Q: What does PBE give for cubic Zr3TaC4 in Pm-3m (remark: doubtful: it includes the strain energy of another functional's geometry)?
A: The excess enthalpy over a mechanical mixture of Fm-3m TaC and Fm-3m ZrC is -14.67 meV atom⁻¹.

Q: What does PBE give for tetragonal ZrTaC2 in P4/mmm (remark: doubtful: it includes the strain energy of another functional's geometry)?
A: The excess enthalpy over a mechanical mixture of Fm-3m TaC and Fm-3m ZrC is -4.643 meV atom⁻¹.